NaCa2InCl6 (space group R3, no. 146)
functional: PBEsol
volume: 27.6 Å³/atom

Ta2WZrSe8 (space group P3m1, no. 156)
functional: rVV10
elastic constant C33: 51.74 GPa
elastic constant C44: 6.53 GPa
Poisson's ratio (Hill average): 0.304

hexagonal HgO, +2.4% uniaxial strain along [0001]
functional: HSE06+D3
remark: doubtful: two programs disagree under rVV10
calculated band gap: 2.71 eV
expt.: unstrained HgO (montroydite, Pnma): band gap = 1.9 eV

SnPbSi2O8 (space group C2/m, no. 12)
functional: PBEsol
transverse speed of sound in a polycrystal: 3.959 km/s
elastic Debye temperature: 603.6 K